Calculated properties

We ran optB88-vdW//r²SCAN+rVV10 on the reaction [C8H17S]* + MoCl5 → Cl* + [C8H17S]MoCl4* at a full inhibitor layer of 1-octanethiol (bound by OctSH → C8H17S* + ½ H2; 6.1 per nm²), less one molecule per cell, on clean tungsten (110) surface (supercell area of 1.48 nm²) (remark: not checked against measurements) and found that its reaction energy to the adsorbed products, relative to the separated reactants is -3.26 eV. When the reaction O-H* + Hf(NO3)4 → O-Hf(NO3)3* + HNO3 at a full inhibitor layer of acetic acid (bound by AcOH + OH* → C2H3O2* + H2O; 6.7 per nm²), less one molecule per cell, on amorphous HfO2 with 6.7 OH per nm² (1.19 nm² cell) is calculated with r²SCAN+rVV10 (remark: not checked against measurements; a surface atom is drawn up, over an unknown barrier; one patch of a glass that a learned potential made), the reaction energy to the adsorbed products, relative to the separated reactants is -0.71 eV and the overall energy change of reaction from isolated reactants to isolated products is -0.22 eV. When the reaction Ru(cymene)(chd·H)* + H2 → RuH(cymene)(chd·H)* + H* (with that H on an atom that held the fragment) on amorphous Si3N4 with 4.3 NH2 and 4.3 NH per nm², carrying the product of N-H* + Ru(cymene)(chd) → N-Ru(cymene)(chd·H)* (supercell area of 1.16 nm²) is calculated with ωB97M-V//r²SCAN+rVV10 (remark: not checked against measurements; its edge-sharing tetrahedra may be unusually reactive; one patch of a glass that a learned potential made; the reference surface relaxed to a lower form; the slab has a lower form; the surface rearranged as it relaxed), the reaction energy to the adsorbed products, relative to the separated reactants is -0.08 eV. When the reaction [C6H6N]* + TiBr4 → Br* + [C6H6N]TiBr3 at a full inhibitor layer of aniline (bound by aniline → C6H6N* + ½ H2; 5.4 per nm²), less one molecule per cell, on bare Cu(111) (1.48 nm² cell) is calculated with r²SCAN+rVV10 (remark: not checked against measurements), the overall energy change of reaction from isolated reactants to isolated products is -0.71 eV. When the reaction Mo(cht)(CO)3 → C10H7MoO3* + H* (by C-H scission, on the surface's metal atoms; Mo(cht)(CO)3 = tricarbonyl(cycloheptatriene)molybdenum) at a full inhibitor layer of trimethoxy(propyl)silane (bound by Si(nPr)(OMe)3 → SiC5H13O2* + CH3O*; 1.7 per nm²) on pristine TiN(100) (supercell area of 1.78 nm²) is calculated with rev-vdW-DF2//r²SCAN+rVV10 (remark: not checked against measurements), the reaction energy to the adsorbed products, relative to the separated reactants is 1.04 eV. We ran optB88-vdW//r²SCAN+rVV10 on the reaction [C4H10O3P]* + Ru(tmm)(CO)3 → [C4H10O3P]Ru(tmm)(CO)2* + CO (Ru(tmm)(CO)3 = tricarbonyl(trimethylenemethane)ruthenium) at a full inhibitor layer of butylphosphonic acid (bound by BuPO3H2 + OH* → PC4H10O3* + H2O; 3.4 per nm²), less one molecule per cell, on amorphous MoO$_{3}$, OH coverage 4.1 nm⁻² (native MoOx model) (supercell area of 1.46 nm²) (remark: not checked against measurements; its electronic state is in doubt; may be too low, as electrons probably enter the slab's coarsely sampled conduction band; one patch of a glass that a learned potential made; the reference layer relaxed to a lower form) and found that its reaction energy to the adsorbed products, relative to the separated reactants is 0.49 eV and its overall energy change of reaction from isolated reactants to isolated products is 0.79 eV. We ran HSE06-D3(BJ)//r²SCAN+rVV10 on the reaction AlH3(NMe3) → AlH3* + NMe3 (AlH3(NMe3) = trihydrido(trimethylamine)aluminium) at a full inhibitor layer of (dimethylamino)trimethylsilane (bound by SiMe3(NMe2) + H* → SiC3H9* + C2H7N; 2.8 per nm²) on amorphous SiO2 with 4.1 OH per nm² (1.45 nm² cell) (remark: not checked against measurements; one patch of a glass that a learned potential made; the slab has a lower form) and found that its overall energy change of reaction from isolated reactants to isolated products is 0.61 eV. When the reaction HfCp(NMe2)3 → Hf(C5H5)(NMe2)2* + NMe2* (HfCp(NMe2)3 = (cyclopentadienyl)tris(dimethylamido)hafnium) on Ru(0001)-(1×1)-H with H in fcc sites (supercell area of 1.01 nm²) is calculated with r²SCAN+rVV10 (remark: not checked against measurements), the reaction energy to the adsorbed products, relative to the separated reactants is -0.23 eV.